DFT results

We ran DFT-PBEsol on a (010)-oriented surface of TaNb2CN2 (space group Imm2) (t_film = 8.8 Å) and found that its surface energy is 1.6 J/m^2. We ran PBE+D3(BJ) on a neutral Ta-site vacancy (V_Ta) in 2H-tantalum disulfide (supercell of 24 atoms) and found that its mean radial displacement of the defect's first coordination shell (positive outward) is 0.022 angstrom and its maximum host-atom displacement Δr_max is 0.069 angstrom. When ordered Zn0.25Hg0.25Cd0.5Te (space group C2) is calculated with Stillinger-Weber (force field), the volume is 32 Å³ per atom. We ran DFT-PBE on Ag (space group Im-3m) (remark: doubtful) and found that its electronic DOS in a window of about ±0.4 eV centered on the Fermi energy is 0.280 states/eV per atom. When the (11-20) surface of RuNi (space group R-3m) (9.1 Å film) is calculated with DFT-r2SCAN, the electronic DOS in a window of about ±0.2 eV centered on the Fermi energy is 1.639 states/eV per atom. When the (001) surface of TiGeSi (space group C2/c) (4.3 Å film) is calculated with vdW-DF2, the electronic DOS in a window of about ±0.2 eV centered on the Fermi energy is 0.761 states/eV per atom. When N substituting for O (N_O) (site 2 of 10) in Ta3VO10 (space group Pm) (x_N = 10%) is calculated with DFT-r2SCAN (remark: doubtful), the highest spin moment of any atom is 0.627 Bohr magnetons. We ran DFT-PBEsol on Ba2SrZr2Nb2O12 (space group R-3m) and found that its me* is 0.58 m₀. When GaVC2 (space group P63mc) is calculated with revPBE, the directionally averaged hole effective mass (harmonic mean) is 0.534 m₀. When ordered CaZr0.5Ti0.5O3 (space group I4/m) is calculated with MACE-MPA-0 (machine-learned potential), the frequency of the highest optical mode at Γ in the computed cell is 798.9 cm^-1. When ZrSnS4 (space group P2/m) is calculated with PBE+D3(BJ), the unit-cell parameter a is 5.732 angstrom, the unit-cell edge length b is 3.644 angstrom, the c-axis lattice parameter is 6.411 angstrom, the mass density is 4.196 g/cm^3, the ⟨dNN⟩ is 2.558 angstrom and the ∠(a, c) of the conventional cell is 92.00 deg. We ran DFT-PBEsol on a neutral Sn-site vacancy (V_Sn) in ordered Sn0.5Ge0.5Se2 (space group I-4) (referenced to the elemental phases, 30 atoms per supercell, biaxial ε∥ = +0.8% in (001)) and found that its energy of formation is 2.5 eV.